First-principles data

According to r²SCAN+rVV10, monolayer PtTe2 on Ru(10-11) (remark: the sheet didn't stay whole) has a work per unit area to rigidly separate the interface of 2.01 J/m^2, an equilibrium interlayer distance deq of 2.23 Å, a contact work function of 5.12 eV and a VL shift on addition of the two-dimensional layer of -0.407 eV.
At the r²SCAN+rVV10 with HSE06 band edges level, MgAl2S4/HfNCl bilayer (remark: this method failed a lab check: barrier for holes) shows a valence band discontinuity ΔEv (positive if higher in the bottom layer) of -1.55 eV.
At the HSE06 + SOC level, the InGaAs (In fraction 0.9375)/AlAsSb (Sb fraction 0.5625) heterojunction, (001) orientation, at the in-plane lattice constant of InAs shows a conduction band discontinuity ΔEc (positive if higher in the second layer) of 1.09 eV, a valence band discontinuity ΔEv (positive if higher in the first layer) of -0.0325 eV, a computed Eg(first layer) of 0.277 eV and a computed Eg(second layer) of 1.34 eV.
At the r²SCAN+rVV10 level, Ti(0001) on La2O3(0001) (A-type sesquioxide structure) shows an interlayer distance at the interface of 1.19 Å.
At the r²SCAN+rVV10 with HSE06 band edges level, F-43m BN (111)B covered by Fm-3m Na2Te (111), fit 2 shows a valence band discontinuity ΔEv (positive if higher in the film) of -0.663 eV and a conduction band discontinuity ΔEc (positive if higher in the film) of -3.74 eV.
According to r²SCAN+rVV10, a Fm-3m BaTe (100)/R-3m RbLaO2 (10-11) stack, fit 2 has a separation work of 0.452 J/m^2, a minimum atom–atom distance between film and substrate of 2.56 Å and a dipole-induced potential shift at the interface of 2.04 eV.
According to r²SCAN+rVV10, a P42/mnm MnF2 (100)/R-3c Fe2O3 (10-11) stack has a separation work of 0.688 J/m^2, a minimum atom–atom distance between film and substrate of 1.98 Å and a dipole-induced potential shift at the interface of 0.224 eV.
According to r²SCAN+rVV10 with HSE06 band edges, P21/c Ca3WO6 (010) covered by P42/mnm ZnF2 (100) has a valence band discontinuity ΔEv (positive if higher in the film) of -1.72 eV and a conduction band discontinuity ΔEc (positive if higher in the film) of -0.182 eV.
According to r²SCAN+rVV10, a Pmc21 AlGaN2 (110) [wurtzite (10-10)]/Imma SiB3 (110) stack has a separation work of 2.79 J/m^2, a minimum atom–atom distance between film and substrate of 1.51 Å and a dipole-induced potential shift at the interface of -0.703 eV.
According to r2SCAN, sodium copper tantalum oxide (Na3CuTa4O12) in Pm has a density ρ of 7.56 g/cm3, a decomposition energy (negative if stable) of 36 meV/atom and a cohesive energy (E_coh) of 6.38 eV/atom.
According to r2SCAN, B2 ScAl in Pm-3m has a density ρ of 3.12 g/cm3, a decomposition energy (negative if stable) of 6 meV/atom, a cohesive energy (E_coh) of 4.28 eV/atom and a density of states at the Fermi level of 0.36 per eV per atom.
At the r2SCAN level, titanium tungsten oxide (Ti3WO) in Pm-3m shows an enthalpy of formation of -1.07 eV/atom.
At the r²SCAN+rVV10 level, an I4/m Hf5Te4 (100)/Fd-3m C (110) stack shows a minimum atom–atom distance between film and substrate of 2.14 Å.
At the r²SCAN+rVV10 with HSE06 band edges level, R3m InSe (0001) covered by P63mc PbI2 (0001) shows a valence band discontinuity ΔEv (positive if higher in the film) of -0.868 eV and a conduction band discontinuity ΔEc (positive if higher in the film) of 0.206 eV.
At the r²SCAN+rVV10 level, an I41/amd TiO2 (112)/I4/mmm BaO2 (001) stack shows a separation work of 0.606 J/m^2, a minimum atom–atom distance between film and substrate of 2.75 Å and a dipole-induced potential shift at the interface of 0.757 eV.
At the HSE06 + SOC level, MgSe/In0.625Al0.375P on In0.3125Ga0.6875As(110) (remark: this method failed a lab check: barrier for electrons) shows a conduction band discontinuity ΔEc (positive if higher in the second layer) of -0.185 eV.
According to r²SCAN+rVV10, a Fm-3m Cu (110)/R-3m B6O (01-12) stack (remark: this method failed a lab check: work of separation) has a separation work of 2.72 J/m^2.
At the r²SCAN+rVV10 level, a Pmmn Cu3Al (100)/Pmc21 AlGaN2 (010) [wurtzite (10-10)] stack, fit 3 (remark: this method failed a lab check: work of separation) shows a separation work of 2.30 J/m^2.
At the r²SCAN+rVV10 level, an Im-3m K (110)/Fd-3m LaMg2 (110) stack shows a separation work of 0.714 J/m^2, a minimum atom–atom distance between film and substrate of 3.62 Å and a ΔΦ (film relative to the substrate) of -1.26 eV.
At the r²SCAN+rVV10 level, R-3m Ba3Nb2O8(01-12) on P4/nmm LaCuOSe(102) shows a separation work of 0.904 J/m^2, a minimum atom–atom distance between film and substrate of 2.47 Å and a dipole-induced potential shift at the interface of -1.03 eV.
At the r2SCAN level, the (11-21) surface of Ta4Ni3B2 in P-62m shows an E_surf of 2.14 J/m^2.
At the r2SCAN level, the Er-Ir-Ga compound Er4Ir7Ga6 in Im-3m shows a bulk elastic modulus of 165 GPa.
At the r²SCAN+rVV10 level, a F-43m BeS (110)/Cmcm Al2TiO5 (010) stack shows a separation work of 0.829 J/m^2, a minimum atom–atom distance between film and substrate of 1.57 Å and a dipole-induced potential shift at the interface of 0.835 eV.
According to r²SCAN+rVV10 with HSE06 band edges, Fm-3m BaF2(111) on P-3m1 CaMg2As2(0001) has a valence band discontinuity ΔEv (positive if higher in the film) of -6.48 eV and a conduction band discontinuity ΔEc (positive if higher in the film) of 0.513 eV.